Simulation summary

Q: What does PET-OMat-S (machine-learned potential) give for CrPdFe2Ni2 (Imm2) (remark: not the ground state; doubtful: the cell and its end members may not have kept one structure)?
A: The energy of mixing from CrPdNi4 and CrPdFe4 in the F-43m structure is -7.779 meV/atom.